diamond-cubic Ge (space group Fd-3m), Nb on Ge's site, neutral, 1 unpaired electron, Nb relaxed off the site, like an interstitial beside a vacancy | HSE06 (remark: rough, as its electronic state depends on the k-points) | niobium–germanium separation for the 9th closest Ge in the combined coordination environment of Nb and its unrelaxed site: 3.02 Å | Nb–Ge bond-stretching force constant (9th closest Ge atom among the neighbours of Nb and of its original site): 1.7 eV/Å² | niobium–germanium separation for the 10th closest Ge in the combined coordination environment of Nb and its unrelaxed site: 4.42 Å | Nb–Ge bond-stretching force constant (10th closest Ge atom among the neighbours of Nb and of its original site): 0.4 eV/Å²